Computed values

r2SCAN predicts that ZrMn6GaSn5 [P-6m2] has a volume of 18.1 Å³ per atom.